MnSb2 (Pa-3), (111) surface, 11.2 Å film | DFT (r2SCAN) | surface energy σ 0.69 J/m^2
orthorhombic Cu2 Mg1 Se4 Sn1 (010) surface (#31), 14.0-Å-thick slab | r2SCAN+rVV10 | surface energy σ 0.71 J/m^2
tetragonal Pt1 Sc2 Sn1 (110) surface (#123), 6.9-Å-thick slab | PET-OMAD-S (machine-learned potential) | surface energy σ 0.95 J/m^2
MgTlO6I (P312), (11-20) surface, 10.4 Å film | DFT-LDA (remark: doubtful: it includes the strain energy of another functional's geometry) | surface energy σ 1.51 J/m^2
orthorhombic Mg2 Si1 Zn1 (010) surface (#38), 5.8-Å-thick slab | HISS (remark: doubtful: it includes the strain energy of another functional's geometry) | surface energy σ 0.97 J/m^2
trigonal Co2 Cu1 Ti3 (11-20) surface (#164), 8.4-Å-thick slab | DFT (PBEsol) | surface energy σ 1.97 J/m^2
RhPt4Al5 (P4/m), (110) surface, 9.5 Å film | DFT (r2SCAN) | surface energy σ 1.75 J/m^2
tetragonal Cu1 Ni2 (001) surface (#141), 5.2-Å-thick slab | EAM (force field) | surface energy σ 2.85 J/m^2
hexagonal As1 N2 S1 Zr4 (11-20) surface (#187), 6.8-Å-thick slab | DFT-LDA (remark: doubtful: it includes the strain energy of another functional's geometry) | surface energy σ 2.08 J/m^2
θ-CuGa2 (001) surface (#123), 17.3-Å-thick slab | DFT (PBEsol) | surface energy σ 1.07 J/m^2
tetragonal Ag2 Ga1 S4 Sr1 (100) surface (#121), 13.5-Å-thick slab | DFT (PBEsol) (remark: doubtful: the cells may differ in a second way, such as a distortion that only some of them made, so their differences needn't come from the stated change) | surface energy σ 0.45 J/m^2
orthorhombic silver indium selenide (100) surface (#33), 3.7-Å-thick slab | optB88-vdW (remark: doubtful: it includes the strain energy of another functional's geometry) | surface energy σ 0.38 J/m^2
orthorhombic As1 Fr1 Li2 (010) surface (#59), 7.0-Å-thick slab | r2SCAN+D3(BJ)+SOC | surface energy σ 0.44 J/m^2
rhombohedral Mg2 S4 Te1 Zn3 (11-20) surface (#160), 7.9-Å-thick slab | N12 (remark: doubtful: it includes the strain energy of another functional's geometry) | surface energy σ 0.23 J/m^2
tetragonal Co1 Ge2 Ru1 Y1 (100) surface (#119), 8.1-Å-thick slab | hybrid DFT (HSE06) (remark: doubtful: it includes the strain energy of another functional's geometry) | surface energy σ 2.07 J/m^2
rhombohedral Bi2 Ca1 Sc1 (11-20) surface (#166), 12.7-Å-thick slab | WC (remark: doubtful: it includes the strain energy of another functional's geometry) | surface energy σ 0.75 J/m^2
cubic Ra2 Sn1 (111) surface (#225), 9.8-Å-thick slab | SCAN+rVV10 (remark: doubtful: it includes the strain energy of another functional's geometry) | surface energy σ 0.36 J/m^2
NaLi2CrO4 (I-42m), (100) surface, 5.0 Å film | PET-OMat-S (machine-learned potential) | surface energy σ 0.63 J/m^2
orthorhombic Co2 Ge1 N1 Sr1 (100) surface (#63), 7.8-Å-thick slab | vdW-DF3-opt2 (remark: doubtful: it includes the strain energy of another functional's geometry) | surface energy σ 1.64 J/m^2
cubic B1 Ca2 Rh6 (111) surface (#225), 14.0-Å-thick slab | DFT-LDA (remark: doubtful: it includes the strain energy of another functional's geometry) | surface energy σ 1.83 J/m^2
D023 MgAg3 (100) surface, 4.1-Å-thick slab | PET-MAD-S 1.6 (machine-learned potential) | surface energy σ 1.02 J/m^2
tetragonal Ba2 Hf1 Se4 (100) surface (#139), 10.2-Å-thick slab | DFT (PBEsol) | surface energy σ 0.38 J/m^2
trigonal Ba1 Br6 Ca2 (11-20) surface (#162), 14.7-Å-thick slab | DFT (r2SCAN) | surface energy σ 0.27 J/m^2
trigonal Mo1 P2 V1 (10-10) surface (#164), 5.4-Å-thick slab | DFT (r2SCAN) | surface energy σ 1.71 J/m^2